According to PBEsol, ordered Sc0.75Al0.25N (space group C2/m) has a computed lowest direct band-gap energy E_dir of 1.302 eV.

At the PET-OMAD-S (machine-learned potential) level, HgTeWO6 (space group P-421m) (remark: without LO-TO splitting) shows a highest phonon wavenumber at q = 0 (without LO–TO splitting) of 938 1/cm.

According to r2SCAN, the (110) facet of B3 TiC (5.0 Å film) (remark: doubtful: the k-points may have missed a band edge, or a crossing of bands) has an ionization potential of 3.43 eV.

According to PBE+D3(BJ), the (11-20) surface of α-LiAlO2 (space group R-3m) (11.2 Å film) has an ionization potential of 5.83 eV.